DFT results

Formula; Space group; System; Method; Remark; Result
alpha-quartz SiO2; P3221; F on O's site next to Hf on Si's site, charge +1, C1 symmetry, local vibrational mode: the only one found about its light atoms, mainly a stretch of Si-F, in a phonon gap; PBEsol at r²SCAN's lattice; "its lab check passed, but had no case like this; further local modes may be missing"; harmonic frequency 917 cm-1
Si(100)-(2×1), with one NH2 and one H on each dimer, and every NH2 on the same side of the row; -; band of the Si-H stretch of SiH bonded to three Si (3 modes per cell) at the reacting site after the step N-H* + HfCl4 → N-HfCl3* + HCl, 1.2 nm² cell; rev-vdW-DF2; the product may have lower forms; harmonic vibrational frequency (intensity-weighted average) 2097 cm-1